Computed values

formula	space group	system	functional	remark	result
4H-SiC	P63mc	N on C's site next to interstitial N, 4H polytype, charge +1, spin 1/2, on the quasi-cubic site of C, about Cs symmetry, nucleus: Si with 1 N at 1.72 Å and 3 C at 1.84 to 1.90 Å, 2.51 Å from the atom with the most spin	DD-PBE0 on HSE06 geometries	-	local spin population from Voronoi analysis 0.022 electrons
amorphous HfO₂ film surface with an areal OH density of 6.7/nm²	-	reaction MoCl5 → MoCl4* + Cl* at a full inhibitor layer of acetic acid (bound by AcOH + OH* → C2H3O2* + H2O; 6.7 per nm²), less one molecule per cell,, 1.19 nm² surface unit cell, gas-phase pressure of 10 Pa	transition-state theory on r2SCAN+rVV10	not checked against measurements; a higher saddle may lie on the way; an unconfirmed saddle; one patch of a glass that a learned potential made; other bonds change too; the product can fall back, so it assumes a further step that takes 1 s; with estimated vibrations	common logarithm of the net per-site reaction rate in s⁻¹ at 250 °C, competition from other reactions ignored -23.6; common logarithm of the net per-site reaction rate in s⁻¹ at 400 °C, competition from other reactions ignored -18.8; common logarithm of the net per-site reaction rate in s⁻¹ at 550 °C, competition from other reactions ignored -16.9